Calculated properties

At the HSE06 level, KHg4Bi3 (space group P4/mmm, no. 123) (-4.5% isotropic strain within the (001) plane) (remark: doubtful) shows a N(E) within ~0.2 eV of EF of 0.346 states/eV per atom.
According to r2SCAN+D3(BJ), HfO3 (space group Cmcm, no. 63) has an average electron effective mass of 0.96 m_e.
According to PET-OMat-S (machine-learned potential), ordered In0.2Ga0.8Sb (space group Imm2, no. 44) (remark: without LO-TO splitting) has a highest phonon wavenumber at q = 0 (without LO–TO splitting) of 206 cm^-1.
According to r2SCAN, NbTaGe (space group I4/mmm) has a formation enthalpy of -0.37 eV per atom.